Simulation summary

orthorhombic Mg2InAsN4 (Pmn21, No. 31) by G0W0@r2SCAN (with r2SCAN's spin-orbit coupling added) => calculated spin-orbit-corrected G0W0 minimum direct gap 3.36 eV, lowest direct bandgap relative to the fundamental bandgap (one-shot GW with spin-orbit interaction) 0.07 eV
orthorhombic Mg3MoN4 (Pmn21, No. 31) by G0W0@r2SCAN (with r2SCAN's spin-orbit coupling added) => calculated spin-orbit-corrected G0W0 minimum direct gap 4.78 eV, lowest direct bandgap relative to the fundamental bandgap (one-shot GW with spin-orbit interaction) 0.06 eV